First-principles data

cubic silicon carbide in F-43m, P substituting for C at the (111) coherent twin boundary, rotation twin, q = +1 | DFT-r2SCAN | Bader charge on P at the site closest to the fault plane: -2.17 e | dNN(P), site closest to fault plane: 2.144 Å | phosphorus Bader net charge away from the fault (bulk-like site): -2.18 e | P nearest-neighbour distance far from the fault plane: 2.144 Å
cubic indium phosphide in F-43m, interstitial O (O_i), charge 0, atom: P with 1 O at 1.58 Å and 3 In at 2.53 to 2.55 Å, 1.6 Å from the defect | DFT-r2SCAN | QTAIM atomic charge of P in the ground state: 0.41 e | defect-induced change in the Bader charge on phosphorus: 1.23 e
Mo in Im-3m, P trapped at a vacancy, P next to 14 Mo | DFT-r2SCAN | QTAIM atomic charge q(P): -1.01 e | volume of the P atom's Bader basin: 16.8 Å³
beta-Si3N4 in P63/m, C on Si's site next to P on Si's site, charge -3, atom: P with 3 N at 1.53 to 1.72 Å and 1 C at 1.79 Å, part of the defect | DFT-r2SCAN | QTAIM atomic charge of P in the ground state: 3.29 e
zinc-blende GaP in F-43m, interstitial P, charge -1, atom: P with 1 P at 2.12 Å and 2 Ga at 2.25 to 2.29 Å, part of the defect | DFT-r2SCAN | QTAIM atomic charge of P in the ground state: -0.59 e | defect-induced change in the Bader charge on phosphorus: 0.21 e
hexagonal zinc oxide in P6_3mc, substitutional P solute on the O site at the (0001) growth fault (I1), net charge -1 e | DFT-r2SCAN | Bader charge on P at the site closest to the fault plane: -0.98 e | dNN(P), site closest to fault plane: 2.206 Å | phosphorus Bader net charge away from the fault (bulk-like site): -0.99 e | P nearest-neighbour distance far from the fault plane: 2.206 Å
NiAl in Pm-3m, interstitial P, most stable site, P next to 4 Ni and 4 Al | DFT-r2SCAN | QTAIM atomic charge q(P): -1.55 e | volume of the P atom's Bader basin: 16.5 Å³
diamond-cubic germanium, As-P pair (As_Ge–P_Ge), at the measured lattice, charge 0, atom: P with 3 Ge at 2.33 to 2.34 Å, part of the defect | DFT-r2SCAN | QTAIM atomic charge of P in the ground state: -0.62 e
(2×2)-O/Ru(0001) (0.25 ML, hcp hollow), P atom (bonded to 3 H, and to Ru of the surface) of intact adsorbed PH3, adsorption density 0.99 nm⁻² | r2SCAN on r2SCAN+rVV10 geometries (remark: at best metastable, as a reacted form is lower) | atoms-in-molecules (AIM) charge on P in the ground state: 1.58 e | net Bader charge of the core-ionized phosphorus atom, core-hole charge included: 0.28 e | core-hole-induced increase in the adsorbate's Bader electron count (overestimates CT): 0.73
AlN in P63mc, cleavage through a sheet of P on N sites in the (10-10) plane, wurtzite structure, 1.62 P per nm² or 1 per 4 primitive cells of the plane, neutral cell, cut between atomic planes 1.79 Å apart, with Al and N outermost on both sides, with P in the crystal before cleaving | DFT-r2SCAN | QTAIM atomic charge q(P): -2.28 e | minimum P-Al distance: 2.184 Å | length increase ΔL perpendicular to the sheet: 0.13 Å
molybdenite (molybdenum disulfide) in P6_3/mmc, P-H pair (P_S–H_i), 2H polytype, at the measured lattice, charge 0, atom: P with 1 H at 1.40 Å, 3 Mo at 2.37 Å and 1 S at 2.96 Å, part of the defect | DFT-r2SCAN | QTAIM atomic charge of P in the ground state: 0.15 e
AlSb in F-43m, P on Sb's site at the intrinsic stacking fault on (111), charge 0 | r2SCAN (VASP) | Bader charge on P at the site closest to the fault plane: -2.1 e | minimum P–Al separation for the site nearest the fault plane: 2.450 Å | distance of the P atom from its nominal position when occupying the site nearest the fault plane: 0.01 Å | phosphorus Bader net charge away from the fault (bulk-like site): -2.1 e | minimum P–Al distance far from the fault plane: 2.447 Å | off-center displacement of P far from the fault: 0.00 Å
cubic iridium in Fm-3m, P–vacancy complex, nearest neighbors of P: 12 Ir | DFT-r2SCAN | QTAIM atomic charge q(P): 0.18 e | volume of the P atom's Bader basin: 12.1 Å³
bare cubic TaN(100), distorted, P atom (bonded to 3 H, and to Ta of the surface) of intact adsorbed PH3, coverage 0.65 per nm² | r2SCAN on r2SCAN+rVV10 geometries (remark: the thin slab distorts; the surface is metastable, as it has a lower form) | atoms-in-molecules (AIM) charge on P in the ground state: 1.43 e | net Bader charge of the core-ionized phosphorus atom, core-hole charge included: 0.18 e | core-hole-induced increase in the adsorbate's Bader electron count (overestimates CT): 0.84
pristine Cu(111), P atom (bonded to 3 Cl, and to Cu of the surface) of intact adsorbed PCl3, adsorption density 1.14 nm⁻² | r2SCAN on r2SCAN+rVV10 geometries (remark: at best metastable, as a reacted form is lower) | atoms-in-molecules (AIM) charge on P in the ground state: 1.48 e | net Bader charge of the core-ionized phosphorus atom, core-hole charge included: 0.61 e | core-hole-induced increase in the adsorbate's Bader electron count (overestimates CT): 1.04
gaseous phosphine (PH3), P atom (bonded to 3 H), in the isolated-molecule limit | r2SCAN on r2SCAN+rVV10 geometries | atoms-in-molecules (AIM) charge on P in the ground state: 1.40 e | net Bader charge of the core-ionized phosphorus atom, core-hole charge included: 0.41 e
orthorhombic nickel monosilicide in Pnma, P diffusing interstitially, at rest P takes a site of Ni and pushes that atom out, at the highest saddle for diffusion in three dimensions, P next to 4 Si and 5 Ni, host Si displaced off the lattice sites | DFT-r2SCAN | QTAIM atomic charge q(P): -1.32 e | volume of the P atom's Bader basin: 14.6 Å³
gaseous trimethoxyphosphine (P(OMe)3), P atom (bonded to 3 O), in the isolated-molecule limit | r2SCAN on r2SCAN+rVV10 geometries | atoms-in-molecules (AIM) charge on P in the ground state: 2.27 e | net Bader charge of the core-ionized phosphorus atom, core-hole charge included: 2.25 e
gaseous butylphosphonic acid (BuPO3H2), P atom (bonded to 3 O and C), in the isolated-molecule limit | r2SCAN on r2SCAN+rVV10 geometries | atoms-in-molecules (AIM) charge on P in the ground state: 3.45 e | net Bader charge of the core-ionized phosphorus atom, core-hole charge included: 2.74 e
α-quartz SiO2 in P3221, F on O's site next to P on Si's site, charge 0, atom: P with 3 O at 1.60 to 1.64 Å, part of the defect | DFT-r2SCAN | QTAIM atomic charge of P in the ground state: 2.30 e
bare RuAl(110) surface, P atom (bonded to 3 H, and to Ru of the surface) of intact adsorbed PH3, adsorption density 1.00 nm⁻² | r2SCAN on r2SCAN+rVV10 geometries (remark: at best metastable, as a reacted form is lower) | atoms-in-molecules (AIM) charge on P in the ground state: 1.57 e | net Bader charge of the core-ionized phosphorus atom, core-hole charge included: 0.24 e | core-hole-induced increase in the adsorbate's Bader electron count (overestimates CT): 0.77
sinoite (disilicon dinitride oxide), F-P pair (F_O–P_Si), charge 0, atom: P with 3 N at 1.73 to 1.76 Å, part of the defect | DFT-r2SCAN | QTAIM atomic charge of P in the ground state: 2.03 e
gaseous triethylphosphine (PEt3), P atom (bonded to 3 C), isolated molecule | r2SCAN on r2SCAN+rVV10 geometries | atoms-in-molecules (AIM) charge on P in the ground state: 1.43 e | net Bader charge of the core-ionized phosphorus atom, core-hole charge included: 0.38 e
hexagonal tantalum disilicide in P6_222, P_Si at the (0001) stacking fault, 1/6[2-1-10] translation across the fault plane | DFT-r2SCAN | Bader charge on P at the site closest to the fault plane: -1.05 e | dNN(P), site closest to fault plane: 2.533 Å | phosphorus Bader net charge away from the fault (bulk-like site): -1.05 e | P nearest-neighbour distance far from the fault plane: 2.559 Å | relaxation volume far from the fault: -1.1 Å³
clean (-111) face of HfO2 in the monoclinic phase, P atom (bonded to 3 H, and to Hf of the surface) of intact adsorbed PH3, adsorption density 0.76 nm⁻² | r2SCAN on r2SCAN+rVV10 geometries | atoms-in-molecules (AIM) charge on P in the ground state: 1.44 e | net Bader charge of the core-ionized phosphorus atom, core-hole charge included: 0.31 e | core-hole-induced increase in the adsorbate's Bader electron count (overestimates CT): 0.20
an extra P atom in amorphous WN, relaxed from the largest voids, mean over sites | DFT-r2SCAN (remark: a learned potential made the glass) | Bader partial charge of phosphorus at rest, not at the saddle point: -0.11 e | atomic volume of P at its relaxed site from Bader analysis: 14.6 Å³ | P magmom, relaxed site: 0.0 Bohr magnetons | first-neighbour distance of the P atom at its local energy minimum: 2.05 Å